Calculated properties

harmonic transition-state theory on RPBE//rev-vdW-DF2 gives the reaction RhO(chd)* → RhO* + chd* on Rh(211) (chd: 1,3-cyclohexadiene) (remark: the barrier may be too low, as DFT didn't follow the whole path) a decadic logarithm of the forward rate coefficient in s⁻¹ at 200 °C of 11.0, a decadic logarithm of the forward rate coefficient in s⁻¹ at 300 °C of 11.3, a decadic logarithm of the forward rate coefficient in s⁻¹ at 400 °C of 11.5 and a log10 of the reverse rate constant in s⁻¹ at 300 °C, per site at unit coverages of 5.6.
harmonic transition-state theory on r²SCAN+rVV10//rev-vdW-DF2 predicts that the reaction AlH3I* → AlH2I* + H* on Al-terminated γ-TiAl(110) (remark: the same calculation in rev-vdW-DF2 missed its lab check on barriers; a bond is so stretched that an adsorbate may be little more than its pieces; the slab's lower magnetic state isn't used) has a decadic logarithm of the forward rate coefficient in s⁻¹ at 200 °C of 12.2, a decadic logarithm of the forward rate coefficient in s⁻¹ at 300 °C of 12.4, a decadic logarithm of the forward rate coefficient in s⁻¹ at 400 °C of 12.5 and a log10 of the reverse rate constant in s⁻¹ at 300 °C, per site at unit coverages of 9.7.